Crystal & Case & Theory & Remark & Nuclear quadrupole coupling constant C_Q of ¹⁷O [MHz] & η$_Q$ \\
\hline
amorphous InGaZnO4 of low density (5.24 g/cm³) & O atom (bonded to 2 In and 1 Zn; 3.98 Å from the defect) at an O vacancy holding one H (charge +1; as H on metal; the missing O was bonded to 2 Ga and 1 Zn; nearest metals Ga at 1.7 Å, Ga at 1.8 Å, Zn at 3.4 Å, Ga at 3.9 Å and In at 3.9 Å) & r²SCAN & such values missed their lab check; a learned potential made the glass & 5.36 & 0.86 \\